* bare silicon (001) surface with a 2×1 reconstruction, band of the scissor of SiH2 bonded to C and Si (mixed with the antisymmetric deformation of SiH3 bonded to Si; one mode per cell) at the reacting site after the step Si2H6(g) → Si2H5* + H* (at the two atoms of one dimer (bare Si and bare C)), cell area 2.4 nm²: rev-vdW-DF2 (remark: not checked against measurements; the product may have lower forms) I_IR per cell (E ⊥ surface) 0.4 km/mol
* amorphous Al2O3 with 7.2 OH per nm², band of the symmetric Si-C stretch of CH3 bonded to Si (mixed with the motion of the slab's own bonds; rock of CH3 bonded to Si; one mode per cell) at the reacting site after the step O-H* + SiMe3(NMe2) → O-SiMe3* + HNMe2, 1.1 nm² cell: DFT-PBEsol (remark: not checked against measurements; one small patch, and a learned potential made the glass; the product may have lower forms) I_IR per cell (E ⊥ surface) 4.2 km/mol
* β-Si3N4(0001) surface terminated with 6.0 NH2 and 6.0 NH per nm², band of the antisymmetric N-H stretch of hydrogen-bonded NH2 bonded to two Si (one mode per cell) at the reacting site after the step N-MoF5* + NH3 → N-MoF4(NH2)* + HF (earlier: MoF6 binds at N-H and loses F as HF; one surface proton had also moved), cell area 1.5 nm²: rev-vdW-DF2 (remark: not checked against measurements; the product may have lower forms) I_IR per cell (E ⊥ surface) 120 km/mol
* amorphous SiO2 with 4.1 OH per nm², band of the O-H stretch of hydrogen-bonded OH bonded to Si (the 2nd highest in wavenumber of 3 such; one mode per cell) at the reacting site before the step O-H* + SiMe3Cl → O-SiMe3* + HCl, 1.5 nm² cell: r2SCAN+rVV10 (remark: not checked against measurements; one small patch, and a learned potential made the glass) I_IR per cell (E ⊥ surface) 0.2 km/mol
* HfO2(-111) (monoclinic, clean surface), band of the Hf-Cl stretch of Cl bonded to Hf (one mode per cell) at the reacting site after the step HfCl4 → HfCl3* + Cl*, cell area 1.3 nm²: DFT-PBEsol (remark: not checked against measurements; the product may have lower forms) I_IR per cell (E ⊥ surface) 31 km/mol
* Ge(100)-2×1 saturated with one OH and one H per dimer (OH groups aligned on one side of the row), band of the symmetric C-H stretch of CH2 bonded to C and N (2 modes per cell) at the reacting site after the step O-H* + Hf(NEtMe)4 → O-Hf(NEtMe)3* + HNEtMe, cell area 1.3 nm²: DFT-PBEsol (remark: not checked against measurements; the product may have lower forms; rough, from few k-points) infrared intensity per cell, sum of the two in-plane polarizations 92 km/mol
* GaN(10-10), with one OH on each top Ga and one H on each top N, band of the bend of NH bonded to three Ga (the lower in wavenumber of 2 such; 2 modes per cell), 1.0 nm² cell: DFT-PBEsol (remark: not checked against measurements) I_IR per cell (E ⊥ surface) 1.8 km/mol
* H-covered 3C-SiC(001)-2×1, band of the bend of SiH bonded to two C and Si (the lower in wavenumber of 2 such; one mode per cell) at the reacting site before the step CH3(g) + H* → CH4(g) (at a surface Si atom), cell area 1.5 nm²: DFT-PBEsol (remark: not checked against measurements; less sure, as it couples to atoms that were held; rough, from few k-points) infrared intensity per cell, sum of the two in-plane polarizations 400 km/mol